Simulation summary

Calculations on 33R-SiC with r2SCAN meta-GGA yield a non-polar reference's energy above the crystal of 605 meV/atom.
Calculations on Ag2SnSe2S in Cmc21 with r2SCAN+rVV10 yield a non-polar reference's energy above the crystal of 86.3 meV/atom.
With r2SCAN+rVV10, we obtain for trigonal WMo$_{2}$Se$_{4}$S$_{2}$ in P3m1, trigonal a non-polar reference's energy above the crystal of 87.3 meV/atom.
Calculations on rhombohedral SrBiO$_{3}$ in R3, rhombohedral with r2SCAN meta-GGA yield a non-polar reference's energy above the crystal of 54.3 meV/atom.